Calculated properties

diamond cubic Si (Fd-3m), Pt on Si's site next to interstitial H, charge 0, spin 1/2, about Cs symmetry, nucleus: Si with 3 Si at 2.33 to 2.38 Å, 1 H at 2.35 Å and 1 Pt at 2.37 Å, 2.37 Å from the atom with the most spin, mean of 2 alike
functional: DD-PBE0 on HSE06 geometries
net spin on the atom (in its Voronoi cell): 0.145 electrons

4H-SiC, Cl substituting for C neighboring H in an interstitial position, 4H polytype, charge -1, spin 1/2, on the hexagonal site of C, about C1 symmetry, nucleus: Si with 3 C at 1.83 to 1.84 Å, 1 Cl at 2.47 Å and 2 Si at 2.64 Å, with the most spin
functional: r2SCAN on HSE06 geometries
net spin on the atom (in its Voronoi cell): 0.306 electrons